First-principles data

Compound  Symmetry  Theory  Volume [Å³/atom]
tetragonal Cu2 S4 Ti1 Zn1  I-4, No. 82  HSE06  19.2